Computed values

formula & case & theory & remark & result \\
\hline
reaction Ru(dmpd)2* + O* → Ru(dmpd)* + CH3C(CH2)CHC(CH3)CH2O* on Ru(0001) & dmpd: 2,4-dimethylpentadienyl & harmonic transition-state theory on rev-vdW-DF2 & this method missed its lab check on barriers; the path may rise further; only an estimate, as no saddle converged & log10 of the forward rate constant in s⁻¹ (200 °C, per site at unit coverages) 10.7; log10 of the forward rate constant in s⁻¹ (300 °C, per site at unit coverages) 10.8; log10 of the forward rate constant in s⁻¹ (400 °C, per site at unit coverages) 10.9; log10 of the backward rate constant in s⁻¹ (300 °C, per site at unit coverages) -5.0 \\
the reaction cyclo[CH(O)CHCH2CH2CHCH]* → cyclo[CH(O)CHCHCH2CHCH]* + H* on Rh(100) & - & harmonic transition-state theory on rev-vdW-DF2 & this method missed its lab check on barriers & log10 of the forward rate constant in s⁻¹ (200 °C) 10.9; log10 of the forward rate constant in s⁻¹ (300 °C) 11.2; log10 of the forward rate constant in s⁻¹ (400 °C) 11.4; log10 of the backward rate constant in s⁻¹ (300 °C, per site at unit coverages) 5.8 \\
the reaction SiHI2* → SiI2* + H* on Si-terminated Mo3Si(110) precovered with 14.8 F per nm² & 1.35 nm² cell & harmonic transition-state theory on RPBE//rev-vdW-DF2 & the surface itself rearranges; the layer rearranges into a higher form than its reference, and a lower one may exist; the layer has a lower arrangement that the search missed; may include a further rebuilding of the surface & log10 of the forward rate constant in s⁻¹ (200 °C) 5.6; log10 of the forward rate constant in s⁻¹ (300 °C) 6.8; log10 of the forward rate constant in s⁻¹ (400 °C) 7.7 \\
elementary step CH$_3$CH$_2$I* → CH$_3$CHI* + H* on PF$_3$-covered Mo(110) with 3.6 preadsorbed PF$_3$ per nm² & 1.12 nm² cell & harmonic transition-state theory on r2SCAN+rVV10//rev-vdW-DF2 & the same calculation in rev-vdW-DF2 missed its lab check on clean surfaces' barriers; the path may rise further; only an estimate, as no saddle converged; further bonds break past the saddle & log10 of the forward rate constant in s⁻¹ (200 °C) -1.1; log10 of the forward rate constant in s⁻¹ (300 °C) 1.6; log10 of the forward rate constant in s⁻¹ (400 °C) 3.5 \\
the reaction CH2* + O* → CH* + OH* on Ir(100) & - & harmonic transition-state theory on optB88-vdW//rev-vdW-DF2 & the same calculation in rev-vdW-DF2 missed its lab check on barriers; a lower minimum lies just before the saddle & log10 of the forward rate constant in s⁻¹ (200 °C, per site at unit coverages) 7.7; log10 of the forward rate constant in s⁻¹ (300 °C, per site at unit coverages) 8.5; log10 of the forward rate constant in s⁻¹ (400 °C, per site at unit coverages) 9.1 \\
decomposition of CH$_3$CCH$_2$* into CH$_3$CCH* and H* over Ni/Si-terminated NiSi(010) (lattice constants ordered b < a < c) & - & harmonic transition-state theory on optB88-vdW//rev-vdW-DF2 & the same calculation in rev-vdW-DF2 missed its lab check on barriers & log10 of the forward rate constant in s⁻¹ (200 °C) 6.8; log10 of the forward rate constant in s⁻¹ (300 °C) 7.9; log10 of the forward rate constant in s⁻¹ (400 °C) 8.7; log10 of the backward rate constant in s⁻¹ (300 °C, per site at unit coverages) 5.2 \\
the reaction CoCp2* → Co(Cp)* + (Cp)* on Co/Si-terminated CoSi(100) precovered with 1.9 (Cp) per nm² & 1.56 nm² cell & harmonic transition-state theory on r2SCAN+rVV10//rev-vdW-DF2 & the same calculation in rev-vdW-DF2 missed its lab check on clean surfaces' barriers; the energy of spin polarization is rev-vdW-DF2's; a lower path may have been missed; DFT didn't follow the whole path; the slab's lower magnetic state isn't used; may be too fast, as any rise to the separated fragments isn't counted; may be off by tenths of an eV, from the treatment of spin & log10 of the forward rate constant in s⁻¹ (200 °C) -6.4; log10 of the forward rate constant in s⁻¹ (300 °C) -3.2; log10 of the forward rate constant in s⁻¹ (400 °C) -0.9 \\
the reaction NO* → N* + O* on Hf/N-terminated HfN(100) & - & harmonic transition-state theory on optB88-vdW//rev-vdW-DF2 & the same calculation in rev-vdW-DF2 missed its lab check on barriers; the path may rise further; only an estimate, as no saddle converged & log10 of the forward rate constant in s⁻¹ (200 °C) 10.2; log10 of the forward rate constant in s⁻¹ (300 °C) 10.6; log10 of the forward rate constant in s⁻¹ (400 °C) 10.9; log10 of the backward rate constant in s⁻¹ (300 °C, per site at unit coverages) -2.2 \\
Al(Me-amd)I2(ads) → AlI$_2$(ads) + Me-amd(ads) on Al-terminated NiAl(100) & Me-amd: N,N'-dimethylacetamidinate & harmonic transition-state theory on r2SCAN+rVV10//rev-vdW-DF2 & the same calculation in rev-vdW-DF2 missed its lab check on barriers; a bond is so stretched that an adsorbate may be little more than its pieces; the surface itself rearranges; only an estimate, as no saddle converged; further bonds break past the saddle & log10 of the forward rate constant in s⁻¹ (200 °C) 0.0; log10 of the forward rate constant in s⁻¹ (300 °C) 2.1; log10 of the forward rate constant in s⁻¹ (400 °C) 3.6 \\
elementary step cyclo[C(CH$_2$CH$_3$)(SiH$_3$)CHCHCHCH]* → C5H4Et* + SiH$_3$* on the CoSi$_2$(110) surface terminated by both cobalt and silicon & - & harmonic transition-state theory on r2SCAN+rVV10//rev-vdW-DF2 & the same calculation in rev-vdW-DF2 missed its lab check on barriers; a lower path, on which other bonds change too, may exist; it probably has a faster way to split & log10 of the forward rate constant in s⁻¹ (200 °C) -9.1; log10 of the forward rate constant in s⁻¹ (300 °C) -5.1; log10 of the forward rate constant in s⁻¹ (400 °C) -2.3; log10 of the backward rate constant in s⁻¹ (300 °C, per site at unit coverages) -12.0; log10 of the reaction probability per collision from the gas (300 °C) -7.0 \\
reaction CpH* → (Cp)* + H* on Al/Cu-terminated η2-CuAl(001) (axes b < c < a) & - & harmonic transition-state theory on r2SCAN+rVV10//rev-vdW-DF2 & the same calculation in rev-vdW-DF2 missed its lab check on barriers & log10 of the forward rate constant in s⁻¹ (200 °C) 4.6; log10 of the forward rate constant in s⁻¹ (300 °C) 6.2; log10 of the forward rate constant in s⁻¹ (400 °C) 7.3; log10 of the backward rate constant in s⁻¹ (300 °C, per site at unit coverages) 6.2; log10 of the reaction probability per collision from the gas (300 °C) 0.0 \\
the reaction WF6* + AlH3* → WF5* + AlH3F* on W(110) & - & harmonic transition-state theory on rev-vdW-DF2 & this method missed its lab check on barriers; an adsorbed state has a lower form, perhaps behind a barrier; the path may rise further; only an estimate, as no saddle converged & log10 of the forward rate constant in s⁻¹ (200 °C, per site at unit coverages) 9.5; log10 of the forward rate constant in s⁻¹ (300 °C, per site at unit coverages) 9.9; log10 of the forward rate constant in s⁻¹ (400 °C, per site at unit coverages) 10.2 \\